Simulation summary

hybrid DFT (HSE06) run on BN [No. 216], interstitial titanium atom, uncharged (remark: from a small supercell, whose images affect the defect strongly) finished: nearest-neighbor Ti–B distance (3 B atoms) = 1.88 angstrom, stretching force constant between titanium and each of its 3 nearest boron atoms = 21.0 eV/Å², Ti–B distance (4th nearest B atom) = 1.89 angstrom, k_stretch(Ti–B) for the 4th nearest B = 27.1 eV/Å², nearest-neighbor Ti–N distance (3 N atoms) = 1.91 angstrom, stretching force constant between titanium and each of its 3 nearest nitrogen atoms = 17.8 eV/Å²